Formula; Space group; Method; Crystal density [g/cm^3]; Decomposition energy (negative if stable) [meV atom⁻¹]; Cohesive energy [eV/atom]
Al2AsSCl; Pmm2; r2SCAN+rVV10; 2.52; 240; 3.90